Computed values

Calculations on rhombohedral Ti3Pd2C2 (R-3m, #166) with DFT (r2SCAN) yield a ΔEf of -0.81 eV per atom. With r2SCAN+U+rVV10, we obtain for Tl2Cu7Sn2O12 (C2/m) a V/N of 14.1 Å3/atom. With r2SCAN+rVV10, we obtain for monoclinic Ta3O6N (Cc, #9) a V/N of 11.9 Å3/atom. Calculations on orthorhombic Mg2HfTe4 (Cmmm, #65) with r2SCAN+rVV10 yield a ΔEf of -0.95 eV per atom. With r2SCAN+rVV10, we obtain for triclinic Bi7As9O23 (P1, #1) a V/N of 15.3 Å3/atom. With DFT (r2SCAN), we obtain for the (001) face of triclinic Hf7OsO16 (P1, #1) (remark: may be polar) a surface energy per unit area of 1.51 J/m^2. With hybrid DFT (HSE06), we obtain for tetragonal LaAlN2 (I-42d, #122) a theoretical electronic band gap of 3.27 eV. Calculations on RbAc5P4Te2 (P-3m1) with DFT (r2SCAN) yield a magnetic moment of 0.00 Bohr magnetons per atom. Calculations on the (0001) face of rhombohedral In3Se2 (R-3m, #166) with r2SCAN+rVV10 yield a surface energy per unit area of 0.32 J/m^2. Calculations on the (103) face of tetragonal Ir3Si (I4/mcm, #140) with DFT (r2SCAN) yield a work function Φ of 5.04 eV. Calculations on tetragonal CuZnSiBO5 (I-4, #82) with a learned potential, on a structure that the potential relaxed and DFT didn't yield a V_MLIP (MLIP-relaxed geometry, not DFT-relaxed) of 14.38 Å3/atom, a formation energy from a machine-learning potential on its own relaxed structure without DFT relaxation of -2.235 eV per atom and a ΔE_MLIP vs. competing phases (MLIP-relaxed, not DFT-relaxed) of 114 meV per atom. With DFT (r2SCAN), we obtain for Ag3SO4 (Fm-3m) a r2SCAN electronic dielectric constant of 4.10.